Computed values

monoclinic Al2Si2S5O in Cm, #8
functional: HSE06
mean O NN distance: 1.680 Å
mean S NN distance: 2.150 Å

monoclinic BaSr2NiS3O in C2/c, #15
functional: PBEsol
mean O NN distance: 2.411 Å
mean S NN distance: 2.114 Å

monoclinic SnTaNbSO5 in Cm, #8
functional: r²SCAN
mean O NN distance: 1.894 Å
mean S NN distance: 2.344 Å